First-principles data

Calculations on Y4TaN5(110) (I4) (terminated by Y over N) with r²SCAN yield a work function Φ of 2.09 eV.
Calculations on V_O in ZnMoTeO6 (P2_12_12) (4c site (0.15, 0.28, 0.57)) with r²SCAN+rVV10 with HSE06 band edges yield a ZPL position for hole capture by a center of charge -2 of 2.96 eV, a reorganization energy for hole capture by the q = -2 defect of 1.17 eV, a peak photon energy emitted if hole capture by the -2 charge state is radiative of 1.80 eV and an emission linewidth at 300 K for hole capture by the -2 charge state of 0.64 eV.
Calculations on CrTiTaO6(110) (P4_2nm) (terminated by 3 O over Cr2Ti2Ta2O6) with r²SCAN+U yield a calculated surface gap of 1.24 eV.
Calculations on antifluorite Rb2Se(110) (terminated by Rb2Se over Rb2Se, from the bulk band edges) with HSE06 yield an ionization energy of 4.10 eV.
Calculations on P_C–F_i in 4H-SiC with HSE06 yield a defect magnetic moment μ in the q = 0 state of 0 Bohr magnetons.
With r²SCAN, we obtain for Nb9Ni4Ge(100) (I4/mcm) (terminated by half a layer of NbGe over Nb) a surface energy σ of 2.72 J m⁻².
Calculations on chalcopyrite CuGaS2(101) (terminated by Cu over S and Cu, from the bulk band edges) with r²SCAN yield an electron affinity of 3.96 eV.
With r²SCAN+U, we obtain for NiV2Te2O10(101) (P-1) (terminated by half a layer of Te over O) a surface energy σ of 0.63 J m⁻².
With r²SCAN+rVV10, we obtain for the (001) surface of Ag2CdSnTe4 (I-42m) (ending in half a plane of Ag over 2 Te, from the bulk band edges) an ionization energy of 4.87 eV.
Calculations on Hf_Y–O_i in C-type Y2O3 with PBE0 yield an E_bind (positive if bound) for Hf_Y (q = +1) + O_i (q = +1) ⇌ (Hf_Y–O_i) (q = +2) of -0.24 eV, an E_bind (positive if bound) for Hf_Y (q = +1) + O_i (q = 0) ⇌ (Hf_Y–O_i) (q = +1) of 0.14 eV, an E_bind (positive if bound) for Hf_Y (q = +1) + O_i (q = -2) ⇌ (Hf_Y–O_i) (q = -1) of 0.56 eV and an E_bind (positive if bound) for Hf_Y (q = 0) + O_i (q = -2) ⇌ (Hf_Y–O_i) (q = -2) of 0.16 eV.
With HSE06, we obtain for F on O's site in Mg3ZnO4 (P4/mmm) (site 2g at 0 0 0.25) a (1+/0) charge transition level above the VBM of 4.49 eV and a (1+/0) charge transition level below the CBM of 0.03 eV.
With r²SCAN+rVV10 with HSE06 band edges, we obtain for F_S in 2H-WS2 (P6_3/mmc) a (1+/0) charge transition level above the VBM of 0.63 eV, a (1+/0) charge transition level below the CBM of 1.03 eV, a (0/1-) charge transition level above the VBM of 1.43 eV and a (0/1-) charge transition level below the CBM of 0.23 eV.
With HSE06, we obtain for the (011) surface of KDy(SO4)2·H2O (P21/c) (ending in H over 2 O (out of O2H), half a plane of K2O2H2, H (out of O2H) and O, from the bulk band edges) (remark: 4f levels left out) an electron affinity of 0.62 eV.
Calculations on Ba3Ca2Si2N6(110) (C2/c) (terminated by N over Ba) with r²SCAN yield a surface energy σ of 0.83 J m⁻².
With HSE06, we obtain for V_Cs in CsLiHgTe2 (I-4m2) a (0/1-) charge transition level above the VBM of 0.04 eV and a (0/1-) charge transition level below the CBM of 1.46 eV.
With r²SCAN with HSE06 band edges, we obtain for Sn on Ge's site in Cd2SnGeP4 (I-4) (in the growth that favours it most) a midgap formation energy of 0.07 eV.
Calculations on La_Hf–W_Hf in HfZrO4 (Pc) (ordered alloy phase) with PBE0 yield an E_bind (positive if bound) for La_Hf (q = 0) + W_Hf (q = +2) ⇌ (La_Hf–W_Hf) (q = +2) of 0.26 eV, an E_bind (positive if bound) for La_Hf (q = -1) + W_Hf (q = +2) ⇌ (La_Hf–W_Hf) (q = +1) of 0.51 eV, an E_bind (positive if bound) for La_Hf (q = -1) + W_Hf (q = +1) ⇌ (La_Hf–W_Hf) (q = 0) of 0.32 eV, an E_bind (positive if bound) for La_Hf (q = -1) + W_Hf (q = 0) ⇌ (La_Hf–W_Hf) (q = -1) of 0.06 eV and an E_bind (positive if bound) for La_Hf (q = -1) + W_Hf (q = -1) ⇌ (La_Hf–W_Hf) (q = -2) of 0.00 eV.
With r²SCAN+rVV10 with HSE06 band edges, we obtain for Sc_Li in Cs2LiScCl6 (R-3m) (remark: further charges may be stable) an emission linewidth at 300 K for hole capture by the +1 charge state of 0.59 eV.
Calculations on CuMgZnF6(101) (P4_2nm) (terminated by F over Cu, F and F and, on the other side, terminated by F over Zn, F and F) with r²SCAN yield an average surface energy of 0.64 J m⁻², a lowest empty surface level below the bottom of the conduction band of 0.19 eV and a directionally averaged mean tensile surface stress f of -0.2 N/m.
With HSE06, we obtain for Ba2YAg5S6(31-1) (C2/m) (terminated by S over Ag, from the bulk band edges) an electron affinity of 2.96 eV.
Calculations on F_i in Li2HfF6 (P-31m) with r²SCAN with HSE06 band edges yield a number of unpaired electrons in the +2 charge state of 3, a number of unpaired electrons in the +1 charge state of 0.00, a number of unpaired electrons in the 0 charge state of 1 and a number of unpaired electrons in the -1 charge state of 0.00.
Calculations on the (001) surface of MnGe2F6 (C2/c) (ending in F over GeF2, from the bulk band edges) with r²SCAN+U yield an electron affinity of 2.40 eV.
Calculations on La on Ca's site in CaBi2Ta2O9 (Cmc21) (in the growth that favours it most) with r²SCAN with HSE06 band edges (remark: further charges may be stable) yield a formation energy E_f of the defect with charge +1 for a Fermi level at the top of the valence band of -2.74 eV.
With r²SCAN, we obtain for an isolated P impurity in Zr3Ge (P4_2/n) (remark: it replaces Ge; with a chemical potential of -2.42 eV for the replaced atom) a heat of solution with respect to the pure elemental solute of -3.80 eV.